DFT results

We ran PET-OMAD-S (machine-learned potential) on In3NSb2 (I-4m2) and found that its minimum optical phonon frequency ω_min at the Γ point (imaginary modes negative) is 23.59 cm-1.